Calculated properties

r2SCAN+rVV10 gives La₄Sr₂As₃N₂ in I4/mmm an electron occupation of the 4p subshell per arsenic atom of 4.2, a barycentre of the filled part of the As 4p band referenced to the Fermi energy of -2.32 eV, an electron occupation of the 2p subshell per nitrogen atom of 4.0 and a barycentre of the filled part of the N 2p band referenced to the Fermi energy of -2.66 eV.

r²SCAN gives AlZrSc₆ in Cmmm an electron occupation of the 3d subshell per scandium atom of 1.8, a barycentre of the filled part of the Sc 3d band referenced to the Fermi energy of -0.96 eV, an electron occupation of the 4d subshell per zirconium atom of 3.3, a barycentre of the filled part of the Zr 4d band referenced to the Fermi energy of -0.95 eV, an electron occupation of the 3p subshell per aluminum atom of 2.8 and a barycentre of the filled part of the Al 3p band referenced to the Fermi energy of -1.79 eV.